CuAgSr2F8 (#2); r2SCAN meta-GGA; nearest-neighbour bond length d(Cu–F) 1.89 Å; nearest-neighbour bond length d(Ag–F) 2.09 Å; nearest-neighbour bond length d(Sr–F) 2.45 Å